Calculated properties

Within r2SCAN meta-GGA, CaMnRuSi2 (space group I-4m2) (spins parallel) is found to have a DOS near EF (about ±0.4 eV) of 0.450 states/eV per atom, a spin polarization near EF of -11.94 % and a maximum local spin moment of 3.042 Bohr magnetons.
Within r2SCAN meta-GGA, Mn13Fe3 (space group Amm2) (ε_biax = -2.4% in the (100) plane) (remark: doubtful: it relaxed to a cell whose proportions differ from the given one's by over 8%) is found to have a DOS near EF (about ±0.4 eV) of 0.738 states/eV per atom, a spin polarization near EF of -50.69 %, a maximum local spin moment of 3.752 Bohr magnetons, a strain energy of 38.24 meV atom⁻¹ and a direction-averaged in-plane stress σip (positive for tension) of -8.149 GPa.